Compound & Case & Functional & Remark & net Ru GPC at 200 °C [atoms/nm²] & net Ru GPC at 300 °C [atoms/nm²] & net Ru GPC at 400 °C [atoms/nm²] \\
\hline
thermal ALD of Ru on Ru(10-15) from Ru(acac)2(CO)2, then O3 & doses: 10 Pa for 2 s then 100 Pa for 10 s, with 5 s purges, acac: acetylacetonate & a mean-field microkinetic model on rev-vdW-DF2 (worse than guessing on published processes) & this model missed its lab check; every site acts as a step edge in the model; the precursor already loosens a ligand as it lands; the model has no sink for the precursor's carbon, so any that stays limits growth; saturation is unsure, as dense layers rebuild the surface; self-limited growth & 1.9 & 3.9 & 3.9 \\